HSE06 on r2SCAN geometries run on 3C-SiC:V (F-43m, [V] = 1.5×10²¹ cm⁻³, 3.12% of C sites), periodic array of neutral dopants, at the undoped r2SCAN lattice, site symmetry 3m, no spin-orbit coupling (remark: not checked against measurements; the valence band edge is ill-defined) finished: calculated mean energy of the lowest majority-spin V d level in the gap (above the valence band edge) = 0.35 eV, calculated bottom of the lowest majority-spin V d level in the gap (above the valence band edge) = 0.18 eV, calculated top of the lowest majority-spin V d level in the gap (above the valence band edge) = 0.48 eV, filling of the lowest majority-spin V d level in the gap = 100 %, share on V of the lowest majority-spin V d level in the gap = 46 %